{"formula": "Co3Si", "sg": "P6_3/mmc", "case": "Al substituting for Si, 1 out of 6", "xc": "PET-OMat-S (machine-learned potential)", "substitution energy [eV]": 0.37}
{"formula": "Nb2VSe4(010)", "sg": "C2/m", "case": "thickness t = 3.4 Å", "xc": "PBEsol", "remark": "not the ground state", "E_vac − E_F [eV]": 4.54}
{"formula": "CsRbMnI6", "sg": "F-43m", "xc": "MS0", "remark": "doubtful", "hole effective mass (harmonic mean over directions) [m0]": 0.954}
{"formula": "Ag2SiTe3", "sg": "Imm2", "case": "(010) surface, 6.5 Å film", "xc": "HSE06", "E_vac − E_CBM [eV]": 4.68}
{"formula": "InGaAlN3", "sg": "P3m1", "case": "neutral Al-on-Ga antisite, 24-atom supercell", "xc": "r²SCAN", "average outward movement of the atoms coordinating the defect site [Å]": -0.050, "maximum host-atom displacement [Å]": 0.052}
{"formula": "CeRuSiH", "sg": "P4/nmm", "xc": "HSE06", "calculated band gap E_g [eV]": 0.00, "expt.": "band gap = 0 eV (a metal, no gap)"}
{"formula": "SrCuScN", "sg": "P4/nmm", "xc": "PBEsol", "V/N [Å3/atom]": 19.1}
{"formula": "SrIrZn2", "sg": "R-3m", "xc": "HSE03", "calculated band gap E_g [eV]": 0.00}
{"formula": "ZnCd2In3P3Se3", "sg": "Cm", "xc": "HSE06", "V/N [Å3/atom]": 26.3}
{"formula": "SrPt2GaAl", "sg": "I-4m2", "case": "(100) surface, 4.2 Å film", "xc": "PBEsol", "specific surface energy [J/m2]": 1.19}
{"formula": "C15 TaV2", "sg": "Fd-3m", "case": "Nb substituting for Ta, 1 in 8", "xc": "optPBE-vdW", "D(E) averaged from about 0.4 eV below to about 0.4 eV above E_F [states/eV per atom]": 1.378}
{"formula": "wurtsalt ZnZrN2(11-20)", "sg": "P3m1", "case": "thickness t = 6.5 Å", "xc": "r²SCAN", "E_vac − E_CBM [eV]": 2.03}